DFT results

Task: estimate the DFT (r2SCAN) result for Hf2N6NbTi3 (P4/mmm, No. 123).
Answer: volume 10.5 Å³/atom

Task: estimate the DFT (r2SCAN) result for colquiriite AlCaF6Li.
Answer: magnetic moment 0.00 μB/atom

Q: What does DFT (r2SCAN) give for Al7Cu2Y3 (R-3m, No. 166)?
A: The density is 4.41 g/cm³, the energy above competing phases is -8 meV/atom, the cohesive energy is 4.31 eV/atom and the states at Fermi level is 0.40 per eV per atom.

Q: What does DFT (r2SCAN) give for BeMoSi2Tc4 (I4/mcm, No. 140)?
A: The formation energy is -0.36 eV/atom.